r2SCAN predicts that an O atom (bonded to 2 In and 1 Zn; 3.27 Å from the defect) at an O vacancy holding one H (charge -1; as H on metal; the missing O was bonded to 2 Ga and 1 Zn; nearest metals Ga at 1.8 Å, Ga at 1.9 Å, Zn at 2.4 Å, Zn at 3.1 Å and Zn at 3.3 Å) in low-density amorphous structure of InGaZnO4 at 5.24 grams per cubic centimetre (remark: not checked against measurements; a learned potential made the glass; metals trap two of the electrons, and in HSE06 such forms are almost never as stable as charge +1; without the cell's charged background, about 0.2 eV higher per unit of positive charge; with the core hole its sign may differ) has an initial-state O 1s binding-energy shift (relative to its element's mean in the defect-free film) of -0.57 eV and an initial-state O 1s binding-energy shift (relative to the same atom without the defect) of 0.44 eV.